DFT results

AM05+U gives a Li_{Fe} center (4-fold site) in Fe3O4 (I4_1/amd, #141) (sublattice concentration 1/12) a mean density of states in a window of roughly ±0.4 eV centred on EF of 0.257 states/eV per atom, a spin polarisation of the electronic states near the Fermi level of -100 %, a total spin magnetic moment of the cell of 53 μ_B and a largest local spin magnetic moment μ_spin of 4.375 μ_B. DFT-r2SCAN predicts that a Va_{Cr}^× center (site 2 of 3) in AlCr7Ta3V (P3m1, #156) (calculated in a cell of 36 atoms) has a mean density of states in a window of roughly ±0.4 eV centred on EF of 0.851 states/eV per atom. DFT-r2SCAN gives a Vac_{Ga}^× center (site 1 of 3) in Al5AsGa3N7 (Cm, #8) (calculated in a cell of 32 atoms) a mean density of states in a window of roughly ±0.4 eV centred on EF of 0.055 states/eV per atom. DFT-HSE06 gives AlAu3Ba4 (Pmm2, #25) a mean density of states in a window of roughly ±0.4 eV centred on EF of 0.636 states/eV per atom. DFT (LDA) predicts that a Pd_{Ru} center (site 2 of 2) in Ru2Si (Pnma, #62) (sublattice concentration 1/16) has a mean density of states in a window of roughly ±0.4 eV centred on EF of 0.781 states/eV per atom. HSEsol gives Ge substituting for Mo in A15 Mo3Al (Pm-3n) (1 in 24) a mean density of states in a window of roughly ±0.4 eV centred on EF of 0.361 states/eV per atom. WC predicts that Co2NiPd3Ti6 (Cmmm, #65) has a mean density of states in a window of roughly ±0.4 eV centred on EF of 1.213 states/eV per atom. WC predicts that a Vac_{Zn}^× center (14-fold site) in BaLa2Zn3 (P4/mmm, #123) (calculated in a cell of 24 atoms) has a mean density of states in a window of roughly ±0.4 eV centred on EF of 0.949 states/eV per atom.